Simulation summary

| Compound | Case | Method | Remark | Result |
|---|---|---|---|---|
| Ru(0001), with a quarter layer of O in hcp hollows (2×2) | band of the Ru-O stretch of O bonded to C and three Ru (2 modes per cell) at the reacting site after the step MeOH → OMe* + H* (MeOH dissociates at a bond to H), 1.0 nm² cell | r²SCAN+rVV10 | the product may have lower forms | bond length averaged over the stretching bonds 2.137 Å; Cartesian interatomic force constant along the bond 5.1 eV/Å²; proportion of the band due to the named motion 60 % |
| hydroxylated monoclinic HfO2(001), with 7.6 bridging OH per nm² | band of the antisymmetric Mo-O stretch of O bonded to two Hf and Mo (mixed with the skeletal bend at Hf bonded to seven O; skeletal bend at Mo bonded to five O; the higher in wavenumber of 2 such; one mode per cell) at the reacting site after the step O-H* + O-MoO2Cl* → (O)2MoO2* + HCl (earlier: MoO2Cl2 binds at O-H and loses Cl as HCl), 1.1 nm² cell | DFT (PBEsol) | the product may have lower forms | bond length averaged over the stretching bonds 1.935 Å |
| otherwise H-passivated (110) surface of Si | band of the Si-H stretch of SiH bonded to Ge and two Si (one mode per cell) beside the reacting site before the step Si2H6(g) → Si2H5* + H* (at two bonded surface atoms (bare Si and bare Ge)), 1.3 nm² cell | r²SCAN+rVV10 | - | bond length averaged over the stretching bonds 1.497 Å; Cartesian interatomic force constant along the bond 15.6 eV/Å² |
| alpha-cristobalite SiO$_{2}$ (101) surface carrying 4.9 × 10¹⁴ single silanols/cm² | band of the symmetric C-H stretch of CH3 bonded to O (3 modes per cell) at the reacting site after the step O-H* + Si(nPr)(OMe)3 → O-Si(OMe)3* + C3H8, 1.6 nm² cell | r²SCAN+rVV10 | the product may have lower forms | bond length averaged over the stretching bonds 1.092 Å; Cartesian interatomic force constant along the bond 30.1 eV/Å² |